HSE06 hybrid DFT predicts that triclinic Ti3Lu4O12 (P1) has a calculated least direct gap of 4.68 eV.
r2SCAN+rVV10 predicts that the (010) face of monoclinic ClF8P (C2/c) has a surface energy of 0.2 J/m2.
r2SCAN+rVV10 predicts that tetragonal Ga2ZnSiSb4 (I-42m) has a shear modulus of 35 GPa and a Young's modulus of 87 GPa.
r2SCAN+rVV10 gives the (14-50) face of rhombohedral S (R-3) a surface energy of 0.2 J/m2.
r2SCAN+rVV10 predicts that orthorhombic MoMgSeO6 (P2_12_12) has a volume of 12 Å³/atom.
an independent-particle absorption spectrum with spin-orbit coupling (r2SCAN, with HSE06's shift) gives CuHgTeI (Pmma) (gap: HSE06, wavelength: 589, thickness: 30) a calculated height of the onset of absorption above the band gap with spin-orbit coupling of 0.08 eV, a refractive index at 589 nm with spin-orbit coupling of 3.31 and a birefringence at 589 nm with spin-orbit coupling of 0.818.
optB86b-vdW predicts that tetragonal ReF4 (I4/mmm) has a magnetic moment of 0.0 μB/atom.
r2SCAN+U predicts that triclinic V2TaTiO5N (P1) has a calculated Kane energy of the transition across the least direct gap of 0.09 eV, a calculated height of the onset of absorption above the band gap of 0.13 eV, a birefringence at 589 nm of 0.987 and a refractive index at 589 nm of 1.26.
r2SCAN meta-GGA gives gamma-MnS a largest atomic moment of 4.14 μB, a magnetisation of 0.00 T and a lead of parallel spins over the best other order of -173 meV per magnetic atom. In the lab, it shows an ordered moment of 5 μB (wurtzite, for Mn).
r2SCAN+U gives monoclinic V2TiCr2O10 (Pc) a formation energy of -2.5 eV/atom.
HSE06 hybrid DFT gives orthorhombic ZrThPb2O6 (Pmma) a volume of 16 Å³/atom.
r2SCAN+rVV10 gives rhombohedral Bi8PbSb4As3 (R3m) a formation energy of 0.0 eV/atom.
r2SCAN meta-GGA predicts that tetragonal ZrGe2O6 (P4_2/mnm) (temperature: 300) has a lattice thermal conductivity along c at 300 K by the Boltzmann equation in r2SCAN of 10.81 W/(m K).
HSE06 hybrid DFT gives tetragonal NbYO4 (I4_1/amd) a calculated band gap of 5.8 eV. When NbYO4 (C2/c) is measured, the band gap is 4.1 eV.
r2SCAN+rVV10 predicts that cubic RuSr2H6 (Fm-3m) has a change of the mean refractive index with pressure of 8.04 10⁻³ per GPa, a largest stress-optic coefficient of 4.18 per TPa, a largest acousto-optic figure of merit for longitudinal sound of 3.10 10⁻¹⁵ s³/kg and a largest Brillouin figure n⁷p²/ρv of 101.9 10⁻⁹ m² s/kg.
r2SCAN meta-GGA gives rhombohedral Bi2Al9CaSb7Te (R3m) a density of 4.59 g/cm³.